First-principles data

(101) LiZnGeTaN4 surface (I-4) by r2SCAN -> surface energy 1.48 J/m²
(11-2) YBeTaO5 surface (C2/c) by r2SCAN (remark: perhaps lowered by a distortion) -> surface energy 0.89 J/m²
(211) NaAlTe2 surface (I-42d) by r2SCAN+rVV10 -> surface energy 0.45 J/m²
(021) U8VMo2Tc surface (Pmmm) by r2SCAN+rVV10 -> surface energy 2.66 J/m²
(100) Ag3Cu8AuO6 surface (C2/m) by r2SCAN+U (remark: may be polar) -> surface energy 0.73 J/m²
(211) BeZnSnGeAs4 surface (I-4) by r2SCAN -> surface energy 0.79 J/m²
(20-21) Hf2Mo3Si surface (P63/mmc) by r2SCAN -> surface energy 2.57 J/m²
Ti3Sn (Cmcm), (221) surface by r2SCAN -> surface energy 1.63 J/m²
(01-12) HfTi2N3 surface (P-3m1) by r2SCAN -> surface energy 1.51 J/m²
Cd3FeSe4 (Pmm2), (100) surface by r2SCAN -> surface energy 0.36 J/m²
(001) Pd2S3 surface (Pmmn) by r2SCAN+rVV10 -> surface energy 0.13 J/m²
HfNb3C4 (P-3m1), (10-10) surface by r2SCAN -> surface energy 2.30 J/m²
(10-11) ternary skutterudite Ge3Ir2Se3 surface by r2SCAN+rVV10 (remark: may be polar) -> surface energy 1.21 J/m²
(11-20) NaSnBr3 surface (R3c) by r2SCAN+rVV10 -> surface energy 0.21 J/m²
Lu2Cu3Zn8Al6 (R-3m), (0001) surface by r2SCAN -> surface energy 1.14 J/m²
(01-12) Mg4InAsSe4 surface (R3m) by r2SCAN (remark: may be polar) -> surface energy 0.66 J/m²
(011) AlWO4 surface (Pmn21) by r2SCAN+U (remark: may be polar) -> surface energy 1.12 J/m²
Sn7Te3S10Cl8 (P1), (001) surface by r2SCAN+rVV10 -> surface energy 0.12 J/m²
(10-15) SnSb2Te4 surface (P63mc) by r2SCAN+rVV10 (remark: perhaps lowered by a distortion) -> surface energy 0.41 J/m²
(110) KMo4O6 surface (P4/mbm) by r2SCAN -> surface energy 0.72 J/m²
(30-31) NF3 surface (P63) by r2SCAN+rVV10 -> surface energy 0.09 J/m²
(100) W9N surface (Amm2) by r2SCAN -> surface energy 1.83 J/m²
(101) Ag2MgGeS4 surface (Pc) by r2SCAN -> surface energy 0.48 J/m²
(010) Si20BC18N surface (Pmm2) by r2SCAN (remark: may be polar) -> surface energy 2.77 J/m²
(110) CaTi2O4 surface (Cmcm) by r2SCAN -> surface energy 1.37 J/m²
(102) RuOs2Al2Ge3 surface (P-4n2) by r2SCAN (remark: perhaps lowered by a distortion) -> surface energy 2.10 J/m²
(101) Y3Zn2Al2Ge4As surface (P2/m) by r2SCAN -> surface energy 0.72 J/m²
(221) TaTc surface (Pm-3m) by r2SCAN -> surface energy 3.52 J/m²
(100) ScAlN2 surface (Pna21) by r2SCAN -> surface energy 1.82 J/m²
(010) Cs6SBr surface (C2/m) by r2SCAN+rVV10 -> surface energy 0.09 J/m²
(110) Y2BiTe3 surface (P-4m2) by r2SCAN+rVV10 -> surface energy 0.56 J/m²
(10-1) MnAl6C5 surface (P2/c) by r2SCAN -> surface energy 1.78 J/m²